Computed values

We ran GGA-PBEsol on perovskite BaZrO3 with 1 Ce for Zr in 8 formula units (stress-free, space group R-3) (remark: not checked against measurements) and found that its lowest non-acoustic phonon frequency at the gamma point (40-atom cell, LO-TO splitting omitted) is 41 1/cm and its highest Γ-point optical phonon frequency (40-atom cell, without LO-TO splitting) is 770 1/cm.
When As on Si's site next to S on Si's site in diamond cubic Si (Fd-3m) (charge 0, spin 1/2, about Cs symmetry, nucleus: S with 3 Si at 2.28 to 2.31 Å, part of the defect, 2.3 Å from the atom with the most spin) is calculated with PBEsol on HSE06 geometries (remark: the cell is far too small for this state), the ³³S NQCC is 27.2 MHz and the Voronoi spin population of the atom is 0.029 electrons.
We ran HISS on a mercury-on-titanium substitution in rutile TiO2 (P4_2/mnm) (total magnetic moment 1 μB for q = +1 and 0 μB for q = 0) (remark: one charge is never the lowest (negative U); depends on the cell's size; such values missed their lab check) and found that its emission FWHM at 0 K for electron capture in charge state +1 is 0.61 eV.
When the hydrogen-vacancy pair (H_i–V_Si) in zinc-blende Si0.5Ge0.5 (ordered compound, not a random alloy, M_tot(q = -1) = 2 μB, M_tot(q = -2) = 1 μB) is calculated with HISS + one-dimensional multiphonon theory with HSE06 coupling (remark: the spin is unsure; from an extrapolated curve; such values missed their lab check badly, and real capture can be far faster), the electron capture cross-section σn at room temperature via direct multiphonon emission, defect charge q = -1 before capture is 1.4e-16 cm².